Simulation summary

Task: estimate the DFT (PBE) result for BaSrHfNbO₆ (space group F4̄3m).
Answer: atomic volume 14.1 Å³/atom

Task: estimate the DFT (PBE) result for Ni8CN (space group Fm-3m).
Answer: atomic volume 10.4 Å³/atom

Task: estimate the Stillinger-Weber (force field) result for HgZnTe₂ (space group P4̄m2) (ε_[001] = -1.5%, uniaxial).
Answer: atomic volume 30.8 Å³/atom

Q: What does r2SCAN meta-GGA give for Mo2RuCo (space group P4/mmm)?
A: The atomic volume is 13.6 Å³/atom.

Q: What does r2SCAN meta-GGA give for Ti₆InAlC₂ (space group P4/mmm)?
A: The atomic volume is 14.8 Å³/atom.

Q: What does rigid-ion Morse (force field) give for Mg3ZnO4 (space group Pm-3m) (-1.2% uniaxial strain along [111])?
A: The atomic volume is 9.4 Å³/atom.

Task: estimate the PET-OMat-S (machine-learned potential) result for LaBi2ScO6 (space group R3).
Answer: atomic volume 15.9 Å³/atom

Task: estimate the DFT (PBEsol) result for CePd₂Ga₂ (space group P4/nmm).
Answer: atomic volume 18.4 Å³/atom